Calculated properties

According to r2SCAN+rVV10, rhombohedral BaZr2SnO6 (R3m, No. 160) has a magnetic moment of 0.00 μB/atom.